Computed values

optB88-vdW//rev-vdW-DF2 run on the reaction CCCHCO* → CHCO* + C2* on Mo(110) (remark: the same calculation in rev-vdW-DF2 missed its lab check) finished: activation barrier from the adsorbed reactant = 0.81 eV
optB88-vdW//rev-vdW-DF2 run on CH3I(ads) → CH3(ads) + I(ads) on CoSi(100) with mixed Co/Si termination (remark: the same calculation in rev-vdW-DF2 missed its lab check) finished: activation barrier from the adsorbed reactant = 0.51 eV, energy of the transition state relative to the gas-phase reactant = -0.54 eV
r²SCAN+rVV10//rev-vdW-DF2 run on SiF3N(CH3)2* → SiF2N(CH3)2* + F* on the Si-terminated (10-11) surface of hexagonal MoSi2 (remark: the same calculation in rev-vdW-DF2 missed its lab check) finished: activation barrier from the adsorbed reactant = 0.99 eV, energy of the transition state relative to the gas-phase reactant = 0.44 eV
RPBE//rev-vdW-DF2 run on CF2O* dissociation to CFO* + F* at the (211) surface of iridium finished: activation barrier from the adsorbed reactant = 0.38 eV, energy of the transition state relative to the gas-phase reactant = -0.05 eV
rev-vdW-DF2 run on the reaction SiClI* → SiI* + Cl* on Si-terminated IrSi(011) (axes b < a < c) (remark: this method missed its lab check) finished: activation barrier from the adsorbed reactant = 0.46 eV
rev-vdW-DF2 run on the reaction Mo(CH3C(CH2)(CH3)N)((CH3)3CN)(N(CH3)2)2* → Mo((CH3)3CN)(N(CH3)2)2* + CH3C(CH2)(CH3)N* on Si-terminated Mo3Si(110) (remark: this method missed its lab check) finished: activation barrier from the adsorbed reactant = 1.32 eV
RPBE//rev-vdW-DF2 run on Ni(CH2CHCH2)(CH2CHCH)* dissociation into Ni(CH2CHCH2)* and CH2CHCH* on Ni(111) (remark: the saddle has no imaginary mode on a rigid slab) finished: activation barrier from the adsorbed reactant = 0.76 eV
r²SCAN+rVV10//rev-vdW-DF2 run on reaction Ru(C2H5)Cp(CO)2* → Ru(C2H5)Cp(CO)* + CO* on Ru(0001) precovered with 1.3 (Cp) per nm², 1.59 nm² cell (remark: the same calculation in rev-vdW-DF2 missed its lab check on clean surfaces' barriers) finished: activation barrier from the adsorbed reactant = 0.08 eV, energy of the transition state relative to the gas-phase reactant = -3.15 eV, energy of the transition state less that on the clean surface, both relative to the gas = 0.02 eV
optB88-vdW//rev-vdW-DF2 run on the reaction BC* → B* + C* on Al/Sc-terminated Al3Sc(111) (remark: the same calculation in rev-vdW-DF2 missed its lab check) finished: activation barrier from the adsorbed reactant = 1.03 eV
optB88-vdW//rev-vdW-DF2 run on loss of one Cl atom from adsorbed Al(CH3)ClF to the surface, forming Al(CH3)F* and Cl*, on Al-terminated Al3Ti(110) (remark: the same calculation in rev-vdW-DF2 missed its lab check; the top lies below the separated reactants or products) finished: activation barrier from the adsorbed reactant = 0.24 eV, energy of the transition state relative to the gas-phase reactant = -1.57 eV
optB88-vdW//rev-vdW-DF2 run on Al(CH3)2ClF(ads) → Al(CH3)2F(ads) + Cl(ads) on IrAl(110) with mixed Al/Ir termination (remark: the same calculation in rev-vdW-DF2 missed its lab check; only an estimate, as no saddle converged) finished: activation barrier from the adsorbed reactant = 0.54 eV
r²SCAN+rVV10//rev-vdW-DF2 run on elementary step Mo(OH)Cl2* → Mo(OH)Cl* + Cl* on β-Mo2N(001) (Mo/N termination) (remark: the same calculation in rev-vdW-DF2 missed its lab check) finished: activation barrier from the adsorbed reactant = 0.04 eV
optB88-vdW//rev-vdW-DF2 run on AlF3* dissociation to AlF2* + F* at the (211) surface of rhodium (remark: the same calculation in rev-vdW-DF2 missed its lab check) finished: activation barrier from the adsorbed reactant = 0.77 eV, energy of the transition state relative to the gas-phase reactant = -0.98 eV
RPBE//rev-vdW-DF2 run on the reaction CH3C* → CH2C* + H* on Ni-terminated δ-Ni2Si(100) (axes b < a < c) finished: activation barrier from the adsorbed reactant = 0.50 eV
rev-vdW-DF2 run on CHCHCHCHC* dissociation into CHCHCHC* + CH* on the silicon-terminated (210) surface of TiSi (b < c < a setting) (remark: this method missed its lab check; the barrier may be too low, as DFT didn't follow the whole path) finished: activation barrier from the adsorbed reactant = 1.21 eV
rev-vdW-DF2 run on CH3CCH2* dissociation to CH3CCH* + H* at the (110) surface of tungsten (remark: this method missed its lab check; the saddle is mainly another motion than the bond's breaking) finished: activation barrier from the adsorbed reactant = 0.06 eV
rev-vdW-DF2 run on CH2CHC* → CHCHC* + H* on the Si-terminated C54-TiSi2(111) surface (remark: this method missed its lab check) finished: activation barrier from the adsorbed reactant = 0.82 eV
r²SCAN+rVV10//rev-vdW-DF2 run on SiH2CH2CHCH2 dissociation into CH2CHCH2 and SiH2 on the Si-terminated (011) surface of PtSi (lattice axes b < a < c) (remark: the same calculation in rev-vdW-DF2 missed its lab check) finished: activation barrier from the adsorbed reactant = 0.91 eV
r²SCAN+rVV10//rev-vdW-DF2 run on Hf(N(CH3)2)(NH3)* → Hf(NH3)* + N(CH3)2* on HfN(100) (mixed Hf/N termination) (remark: the same calculation in rev-vdW-DF2 missed its lab check; the program warned about an electronic state) finished: activation barrier from the adsorbed reactant = 1.27 eV
RPBE//rev-vdW-DF2 run on dissociation step *Ti(HF)(NH)F3 → *Ti(NH)F3 + *HF on the (100) facet of TiN terminated by both N and Ti (remark: freeing the products takes more than this barrier; a reactant or product has no intact minimum) finished: activation barrier from the adsorbed reactant = 0.09 eV